[the Bethe-Salpeter equation (on r2SCAN's bands)] WICl3 (Immm): S_1 exciton binding energy (BSE) = 1.086 eV, energy of the first non-dark singlet exciton relative to the lowest singlet = 135 meV, exciton singlet–triplet splitting = 226.2 meV
[the Bethe-Salpeter equation (on r2SCAN's bands)] tetragonal LiBaSF (P4/nmm, tetragonal), gap: HSE06: S_1 exciton binding energy (BSE) = 0.631 eV, energy of the first bright exciton relative to the lowest singlet exciton = 213 meV, total oscillator strength of the first bright excitonic transition = 1.05 per nm³, oscillator strength of the first bright exciton along its strongest polarization direction = 1.6 per nm³, exciton singlet–triplet splitting = 77.2 meV
[the Bethe-Salpeter equation (on r2SCAN's bands)] cubic Cs2MgHgF6 (Fm-3m, cubic): S_1 exciton binding energy (BSE) = 1.850 eV, exciton singlet–triplet splitting = 948.6 meV
[the Bethe-Salpeter equation (on r2SCAN's bands)] orthorhombic titanium dioxide (Pbcn, orthorhombic): S_1 exciton binding energy (BSE) = 0.348 eV, energy of the first bright exciton relative to the lowest singlet exciton = 199 meV, energy of the first non-dark singlet exciton relative to the lowest singlet = 166 meV, total oscillator strength of the first bright excitonic transition = 0.57 per nm³, oscillator strength of the first bright exciton along its strongest polarization direction = 1.7 per nm³, exciton singlet–triplet splitting = 24.4 meV; vs lab value: TiO2 (rutile, P42/mnm): exciton binding energy = 4 meV (1.6 K, approximate, 1s exciton peak below main edge, wavelength-modulated optical absorption)
[the Bethe-Salpeter equation (on r2SCAN's bands)] triclinic Au6SeS3 (P1, triclinic), gap: HSE06: S_1 exciton binding energy (BSE) = 0.562 eV, energy of the first bright exciton relative to the lowest singlet exciton = 541 meV, exciton singlet–triplet splitting = 333.0 meV
[the Bethe-Salpeter equation (on r2SCAN's bands)] monoclinic Li3LuO3 (P21/c, monoclinic): S_1 exciton binding energy (BSE) = 1.309 eV, energy of the first bright exciton relative to the lowest singlet exciton = 32 meV, energy of the first non-dark singlet exciton relative to the lowest singlet = 0.000 meV, total oscillator strength of the first bright excitonic transition = 0.93 per nm³, oscillator strength of the first bright exciton along its strongest polarization direction = 2.8 per nm³, exciton singlet–triplet splitting = 170.2 meV
[the Bethe-Salpeter equation (on r2SCAN's bands)] tetragonal silver tetrafluoroaurate (I4/mcm, tetragonal), gap: HSE06: S_1 exciton binding energy (BSE) = 0.957 eV, energy of the first bright exciton relative to the lowest singlet exciton = 349 meV, total oscillator strength of the first bright excitonic transition = 0.46 per nm³, oscillator strength of the first bright exciton along its strongest polarization direction = 0.7 per nm³, exciton singlet–triplet splitting = 398.5 meV
[the Bethe-Salpeter equation (on r2SCAN's bands)] cubic K3TaS4 (I-43m, cubic), gap: G0W0: S_1 exciton binding energy (BSE) = 1.022 eV, energy of the first bright exciton relative to the lowest singlet exciton = 181 meV, total oscillator strength of the first bright excitonic transition = 1.77 per nm³, oscillator strength of the first bright exciton along its strongest polarization direction = 1.8 per nm³, exciton singlet–triplet splitting = 260.7 meV
[the Bethe-Salpeter equation (on r2SCAN's bands)] monoclinic lithium metaborate (P21, monoclinic): S_1 exciton binding energy (BSE) = 1.898 eV, energy of the first bright exciton relative to the lowest singlet exciton = 772 meV, energy of the first non-dark singlet exciton relative to the lowest singlet = 284 meV, total oscillator strength of the first bright excitonic transition = 1.31 per nm³, oscillator strength of the first bright exciton along its strongest polarization direction = 3.9 per nm³, exciton singlet–triplet splitting = 194.7 meV
[the Bethe-Salpeter equation (on r2SCAN's bands)] orthorhombic barium fluoride (Pnma, orthorhombic), gap: HSE06: S_1 exciton binding energy (BSE) = 1.200 eV
[the Bethe-Salpeter equation (on r2SCAN's bands)] Pb2MgTeO6 (Fm-3m): S_1 exciton binding energy (BSE) = 0.261 eV
[the Bethe-Salpeter equation (on r2SCAN's bands)] cubic Rb2KAlF6 (Fm-3m, cubic): S_1 exciton binding energy (BSE) = 1.616 eV, energy of the first bright exciton relative to the lowest singlet exciton = 447 meV, total oscillator strength of the first bright excitonic transition = 9.76 per nm³, oscillator strength of the first bright exciton along its strongest polarization direction = 9.8 per nm³, exciton singlet–triplet splitting = 183.9 meV
[the Bethe-Salpeter equation (on r2SCAN's bands)] MgPtO3 (R-3), gap: HSE06: S_1 exciton binding energy (BSE) = 1.172 eV, energy of the first bright exciton relative to the lowest singlet exciton = 147 meV, total oscillator strength of the first bright excitonic transition = 0.12 per nm³, oscillator strength of the first bright exciton along its strongest polarization direction = 0.2 per nm³, exciton singlet–triplet splitting = 369.4 meV
[the Bethe-Salpeter equation (on r2SCAN's bands)] rhombohedral SrHgO2 (R-3m, rhombohedral): S_1 exciton binding energy (BSE) = 1.226 eV, exciton singlet–triplet splitting = 440.5 meV
[the Bethe-Salpeter equation (on r2SCAN's bands)] YOBr (P4/nmm), gap: HSE06: S_1 exciton binding energy (BSE) = 0.417 eV, energy of the first bright exciton relative to the lowest singlet exciton = 200 meV, total oscillator strength of the first bright excitonic transition = 1.21 per nm³, oscillator strength of the first bright exciton along its strongest polarization direction = 1.8 per nm³, exciton singlet–triplet splitting = 86.6 meV
[the Bethe-Salpeter equation (on r2SCAN's bands)] monoclinic Cs2BaSrI6 (P21/c, monoclinic), gap: HSE06: S_1 exciton binding energy (BSE) = 0.982 eV, energy of the first bright exciton relative to the lowest singlet exciton = 56 meV, energy of the first non-dark singlet exciton relative to the lowest singlet = 0.000 meV, total oscillator strength of the first bright excitonic transition = 0.13 per nm³, oscillator strength of the first bright exciton along its strongest polarization direction = 0.4 per nm³, exciton singlet–triplet splitting = 126.6 meV
[the Bethe-Salpeter equation (on r2SCAN's bands)] double perovskite Sr2CaTeO6, gap: HSE06: S_1 exciton binding energy (BSE) = 1.165 eV, energy of the first bright exciton relative to the lowest singlet exciton = 868 meV, total oscillator strength of the first bright excitonic transition = 0.31 per nm³, oscillator strength of the first bright exciton along its strongest polarization direction = 0.9 per nm³, exciton singlet–triplet splitting = 270.7 meV
[the Bethe-Salpeter equation (on r2SCAN's bands)] tetragonal yttrium lithium fluoride (I41/a, tetragonal): S_1 exciton binding energy (BSE) = 2.575 eV, energy of the first bright exciton relative to the lowest singlet exciton = 26 meV, total oscillator strength of the first bright excitonic transition = 0.37 per nm³, oscillator strength of the first bright exciton along its strongest polarization direction = 0.6 per nm³, exciton singlet–triplet splitting = 145.9 meV
[the Bethe-Salpeter equation (on r2SCAN's bands)] rhombohedral (H3O)2Sr(SO4)2 (R-3, rhombohedral), gap: G0W0: S_1 exciton binding energy (BSE) = 1.260 eV, energy of the first bright exciton relative to the lowest singlet exciton = 0.000 meV, energy of the first non-dark singlet exciton relative to the lowest singlet = 0.000 meV, total oscillator strength of the first bright excitonic transition = 0.30 per nm³, oscillator strength of the first bright exciton along its strongest polarization direction = 0.5 per nm³, exciton singlet–triplet splitting = 343.2 meV
[the Bethe-Salpeter equation (on r2SCAN's bands)] cubic cesium perchlorate, gap: HSE06: S_1 exciton binding energy (BSE) = 2.313 eV, energy of the first bright exciton relative to the lowest singlet exciton = 1021 meV, total oscillator strength of the first bright excitonic transition = 3.38 per nm³, oscillator strength of the first bright exciton along its strongest polarization direction = 3.4 per nm³, exciton singlet–triplet splitting = 729.7 meV
[the Bethe-Salpeter equation (on r2SCAN's bands)] MgHfO3 (R3c): S_1 exciton binding energy (BSE) = 1.038 eV, energy of the first bright exciton relative to the lowest singlet exciton = 35 meV, total oscillator strength of the first bright excitonic transition = 0.52 per nm³, oscillator strength of the first bright exciton along its strongest polarization direction = 1.6 per nm³, exciton singlet–triplet splitting = 75.2 meV
[the Bethe-Salpeter equation (on r2SCAN's bands)] tetragonal Cs2Rb3Li2F7 (I4/mmm, tetragonal), gap: HSE06: S_1 exciton binding energy (BSE) = 1.512 eV, exciton singlet–triplet splitting = 175.9 meV
[the Bethe-Salpeter equation (on r2SCAN's bands)] PbGeF6 (R-3), gap: HSE06: S_1 exciton binding energy (BSE) = 1.486 eV, energy of the first bright exciton relative to the lowest singlet exciton = 206 meV, total oscillator strength of the first bright excitonic transition = 8.12 per nm³, oscillator strength of the first bright exciton along its strongest polarization direction = 24.3 per nm³, exciton singlet–triplet splitting = 497.3 meV
[the Bethe-Salpeter equation (on r2SCAN's bands)] tetragonal K2MgF4 (I4/mmm, tetragonal), gap: HSE06: S_1 exciton binding energy (BSE) = 1.923 eV, energy of the first bright exciton relative to the lowest singlet exciton = 0.000 meV, total oscillator strength of the first bright excitonic transition = 4.73 per nm³, oscillator strength of the first bright exciton along its strongest polarization direction = 7.1 per nm³, exciton singlet–triplet splitting = 247.3 meV